Calculated properties

[rev-vdW-DF2] adsorbed SiH on the Si-terminated (112) surface of tetragonal WSi2, cell cross-section 1.24 nm^2 (remark: not checked against measurements; the surface itself rearranges): mean formation energy per adsorbate (2.4 per nm², against SiH4(g) and H2(g)) = -0.36 eV, mean formation energy per adsorbate (4.8 per nm², against SiH4(g) and H2(g)) = -0.35 eV, mean formation energy per adsorbate (10.5 per nm², against SiH4(g) and H2(g)) = -0.28 eV, mean formation energy per adsorbate (12.1 per nm², against SiH4(g) and H2(g)) = -0.22 eV
[DD-r²SCAN] HfZrO4 (HZO) in #7, N_O–Si_Hf complex, ordered alloy, ground-state structure in each charge state (remark: not checked against measurements): lowest principal value of the elastic dipole (positive if it expands the crystal) (charge +3, Fermi level at the valence band top) = -9.3 eV, middle principal value of the elastic dipole (positive if it expands the crystal) (charge +3, Fermi level at the valence band top) = -1.0 eV, highest principal value of the elastic dipole (positive if it expands the crystal) (charge +3, Fermi level at the valence band top) = 1.7 eV
[LC-ωPBE] near-interface Si dangling bond (back bonds: 2 Si, 1 O) in Al2O3 on Si(001), 0.6 Å into the Si from interface 1, the upper (001) face of Si against Al2O3, total charge 0, reaction: Si• + H2O → Si-OH + H (remark: one path at one site in one model; the released atom ends up bonded, not free; an end point may not be fully relaxed; not checked against measurements): energy of the final state relative to the neutral dangling bond alone and H2O in the gas = -0.54 eV
[r2SCAN meta-GGA] amorphous mixed oxide of indium, gallium and zinc in the atomic proportions 3:1:2, In atom (with a share of the trapped electrons; neighbours O at 2.16, 2.20, 2.30 and 2.37 Å; nearest metal In at 2.81 Å; 4.07 Å from the defect) at interstitial H (charge -1; as a hydroxyl; nearest metals In at 2.6 Å, In at 2.7 Å, In at 3.0 Å, In at 3.0 Å and In at 3.1 Å) (remark: such values missed their lab check, which had only other elements; a learned potential made the glass; the structure isn't a minimum in HSE06; it may ionize in a larger cell; metals trap two of the electrons, and in HSE06 such forms are almost never as stable as charge +1; includes a lasting rearrangement of the glass): quadrupole coupling C_Q of ¹¹⁵In = 259 MHz, field-gradient asymmetry η = 0.79